crystal & symmetry & functional & result \\
\hline
Y₂PdAl & P4/mmm, tetragonal & r2SCAN meta-GGA & electron occupation of the 4d subshell per yttrium atom 2.1; occupied Y 4d band center relative to the Fermi level -2.17 eV; electron occupation of the 4d subshell per palladium atom 9.3; occupied Pd 4d band center relative to the Fermi level -3.38 eV; electron occupation of the 3p subshell per aluminum atom 2.3; occupied Al 3p band center relative to the Fermi level -2.09 eV \\
Ca₉Sn₅ & R-3, rhombohedral & r2SCAN meta-GGA & electron occupation of the 5s subshell per tin atom 1.7; centroid of the occupied Sn 5s PDOS (E_VBM = 0) -6.59 eV; electron occupation of the 5p subshell per tin atom 4.3; centroid of the occupied Sn 5p PDOS (E_VBM = 0) -1.16 eV \\
TlBa₂RuO₆ & C2/m, monoclinic & r2SCAN meta-GGA & electron occupation of the 4d subshell per ruthenium atom 5.6; centroid of the occupied Ru 4d PDOS (E_VBM = 0) -3.98 eV; electron occupation of the 2p subshell per oxygen atom 5.1; centroid of the occupied O 2p PDOS (E_VBM = 0) -2.42 eV \\
Pd₈In₂Bi & C2/m, monoclinic & r2SCAN meta-GGA & electron occupation of the 4d subshell per palladium atom 9.4; occupied Pd 4d band center relative to the Fermi level -2.68 eV; electron occupation of the 5s subshell per indium atom 1.1; occupied In 5s band center relative to the Fermi level -6.44 eV; electron occupation of the 5p subshell per indium atom 2.0; occupied In 5p band center relative to the Fermi level -3.68 eV \\
Ba₂Bi₄Sb & I4/mmm, tetragonal & r2SCAN+rVV10 & electron occupation of the 5p subshell per barium atom 6.0; occupied Ba 5p band center relative to the Fermi level -13.63 eV; electron occupation of the 6s subshell per bismuth atom 1.9; occupied Bi 6s band center relative to the Fermi level -10.52 eV; electron occupation of the 6p subshell per bismuth atom 3.6; occupied Bi 6p band center relative to the Fermi level -2.06 eV \\
Ho₂RhGe₂ & C2/m, monoclinic & r2SCAN meta-GGA & electron occupation of the 4p subshell per germanium atom 3.0; occupied Ge 4p band center relative to the Fermi level -2.96 eV \\
Ba3CaTe4 & P2/c & r2SCAN+rVV10 & electron occupation of the 5p subshell per barium atom 6.0; centroid of the occupied Ba 5p PDOS (E_VBM = 0) -12.59 eV; electron occupation of the 5s subshell per tellurium atom 1.9; centroid of the occupied Te 5s PDOS (E_VBM = 0) -9.45 eV; electron occupation of the 5p subshell per tellurium atom 5.4; centroid of the occupied Te 5p PDOS (E_VBM = 0) -1.11 eV \\
CoPtTaO₆ & P4₂nm, tetragonal & r2SCAN+U & electron occupation of the 2p subshell per oxygen atom 4.9; centroid of the occupied O 2p PDOS (E_VBM = 0) -3.89 eV \\